HSE06 gives V_O near the a-HfO2/a-SiO2 interface (1.5 Å into the amorphous SiO2 from interface 1, total charge +2, reaction: H in the O vacancy + H on a nearby anion → the vacancy + H2) (remark: one path at one site in one model; more than one step, with one saddle converged; the reactants have a lower arrangement; not checked against measurements) a forward activation energy of 1.17 eV.
r2SCAN predicts that Si dangling bond back-bonded to two Si and one O near the interface of the HfO2/SiO2/Si(001) stack (0.5 Å into the Si from interface 4, the lower (001) face of Si against SiO2, total charge 0, reaction: among the atoms of Si-H + HF, a step that breaks Si-H, O-H and Hf-F and forms Si-F, Hf-H and H-H) (remark: one path at one site in one model; a more direct path may be much lower; the start differs between HSE06 and r2SCAN; not checked against measurements) has a forward activation energy of 1.65 eV.
HISS predicts that a silicon dangling bond with three oxygen back bonds near the interface between SiO2 and the polar surfaces of 4H-SiC (4.6 Å into the amorphous SiO2 from interface 1, the Si face, (0001), of 4H-SiC against SiO2, total charge 0, reaction: Si-Cl + H2O → Si-OH + HCl) (remark: one path at one site in one model; the bonds that change differ from those named; an end point may not be fully relaxed; not checked against measurements) has a forward activation energy of 1.41 eV.
r2SCAN+rVV10 predicts that a dangling bond of N3≡Ga• type near the SiO2 interface with both polar faces of GaN (0.7 Å into the GaN from interface 1, the Ga face, (0001), of GaN against SiO2, total charge 0, reaction: among the atoms of Ga• + HCl, a step that breaks O-H and forms Ga-Cl) (remark: one path at one site in one model; a more direct path may be much lower; a doubtful saddle; no saddle lies above both ends; not checked against measurements) has a forward activation energy of 0.88 eV.
HSE06 predicts that Si_2O≡Si dangling bond near the Si(001)/SiO2 interface (1.2 Å into the Si from interface 1, total charge 0, reaction: Si-H → H in one of that atom's back bonds) (remark: one path at one site in one model; this method missed its lab check) has a forward activation energy of 2.09 eV, a reverse reaction barrier of 0.12 eV and a ΔE_rxn of 1.97 eV.
r2SCAN predicts that an undercoordinated Si atom with one dangling bond and one bond each to Ge, O and Si in the vicinity of the interface of SiO2 with strained Si0.5Ge0.5(001) lattice-matched to Si (0.7 Å into the Si0.5Ge0.5 from interface 2, total charge 0, reaction: Si• + H2 → Si-H + H) (remark: one path at one site in one model; the released atom ends up bonded, not free; the same calculation in HSE06 missed its lab check) has a forward activation energy of 0.40 eV.
RPBE predicts that an O vacancy near the interface of amorphous Al2O3 on amorphous InGaZn4O7 (0.2 Å into the amorphous Al2O3 from interface 1, total charge 0, reaction: the O vacancy + H2 → 2 H on its cations) (remark: one path at one site in one model; not checked against measurements) has a forward activation energy of 0.87 eV, a reverse reaction barrier of 1.12 eV and a ΔE_rxn of -0.25 eV.
HISS predicts that a regular Ga-O bond near the interface of amorphous SiO2 on β-Ga2O3(-201) (0.0 Å into the β-Ga2O3 from interface 1, total charge 0, reaction: Ga-O + H2 → Ga-H + H-O) (remark: one path at one site in one model; the bonds that change differ from those named; not checked against measurements) has a forward activation energy of 0.05 eV, a reverse reaction barrier of 1.14 eV and a ΔE_rxn of -1.09 eV.
r2SCAN gives O-vacancy defect near the interface of an amorphous SiO2 film on amorphous InGaZnO4 (model #2) (1.2 Å into the amorphous InGaZnO4 from interface 1, total charge +1, reaction: H in the O vacancy → the vacancy + H on a nearby anion) (remark: one path at one site in one model; not checked against measurements) a forward activation energy of 1.35 eV.
r2SCAN gives regular Hf-O bond near the a-HfO2/a-InGa3Zn2O8 interface (3.0 Å into the amorphous HfO2 from interface 1, total charge 0, reaction: Hf-O + H2O → Hf-OH + H-O) (remark: one path at one site in one model; a route with other bond changes is lower; may include a change elsewhere in the stack; the reactants have a lower arrangement; not checked against measurements) a forward activation energy of 1.09 eV.
r2SCAN gives a near-interface Si dangling bond with one O and two Si back-bonds at SiO2-covered Si0.75Ge0.25(001) strained to Si (0.7 Å into the Si0.75Ge0.25 from interface 2, total charge -1, reaction: Si-H + H in a bond of the channel → bare Si + H2) (remark: one path at one site in one model; the bonds that change differ from those named; the same calculation in HSE06 missed its lab check) a forward activation energy of 0.95 eV.
HISS predicts that host-network oxygen near the interface of a-In3GaZn2O8 covered by a-HfO2 (5.5 Å into the amorphous HfO2 from interface 1, total charge +1, reaction: O-H → H on another O, sought towards the channel's middle) (remark: one path at one site in one model; not checked against measurements) has a forward activation energy of 0.38 eV.
r2SCAN gives near-interface Si dangling bond (back bonds: 2 N, 1 O) in Si4O5N2 on Si(001) (4.1 Å into the amorphous Si4O5N2 from interface 1, total charge 0, reaction: Si• + HCl → Si-Cl + H) (remark: one path at one site in one model; the released atom ends up bonded, not free; a doubtful saddle; no saddle lies above both ends; not checked against measurements) a forward activation energy of 0.00 eV.
r2SCAN predicts that V_O near the a-HfO2/a-InGaZn4O7 interface (0.1 Å into the amorphous InGaZn4O7 from interface 2, total charge +1, reaction: H in the O vacancy → the vacancy + H on a nearby anion) (remark: one path at one site in one model; not checked against measurements) has a forward activation energy of 2.02 eV.
r2SCAN gives regular In-O bond near the a-Al2O3/a-InGaZnO4 interface (2.0 Å into the amorphous InGaZnO4 from interface 1, total charge 0, reaction: In-O + H2 → In-H + H-O) (remark: one path at one site in one model; the bonds that change differ from those named; not checked against measurements) a forward activation energy of 0.74 eV, a reverse reaction barrier of 1.32 eV and a ΔE_rxn of -0.58 eV.
HSE06 predicts that a Ge dangling bond (backed by three O) near the interface of nitrided GeO2 on Ge(001) (5.1 Å into the amorphous GeO2 from interface 1, total charge 0, reaction: Ge• + H2 → Ge-H + H) (remark: one path at one site in one model; a doubtful saddle; no saddle lies above both ends; not checked against measurements) has a forward activation energy of 0.94 eV.